DFT results

1,2,4-triazole adsorbed on amorphous SiO2 with 2.1 OSiMe3 and 2.1 OH per nm² (coverage 0.69 per nm², intact) was studied in RPBE-D3//r2SCAN+rVV10 (remark: not checked against measurements; distant slab atoms move, so it may depend on the cell's size; one small patch, and a learned potential made the glass; the surface is metastable, as it has a lower form), where its adsorption energy (negative if bound) equals -0.73 eV.
Within RPBE-D3//r2SCAN+rVV10, clean p(2×2) Si(100) with tilted (buckled) surface dimers and adsorbed SiHCl3 (intact molecule, surface coverage 0.85 nm^-2) (remark: the same calculation in r2SCAN+rVV10 missed its lab check; at best metastable, as a reacted form is lower in r2SCAN+rVV10) is found to have an adsorption energy (negative if bound) of -0.37 eV.
Within rev-vdW-DF2//r2SCAN+rVV10, Si(nPr)Cl3 adsorbed on amorphous Al2O3 with 7.2 OH per nm² (intact molecule, surface coverage 0.90 nm^-2) (remark: not checked against measurements; one small patch, and a learned potential made the glass; the surface is metastable, as it has a lower form; at best metastable, as a reacted form is lower in r2SCAN+rVV10; a bond of the surface opens) is found to have an adsorption energy (negative if bound) of -0.71 eV.